Simulation summary

Crystal, Symmetry, Case, Method, Volume [Å³ per atom]
zinc silicon nitride (ZnSiN2), #166, -, PBEsol, 9
BiKO6Sc2, #146, pressurized to 8 GPa, r2SCAN, 13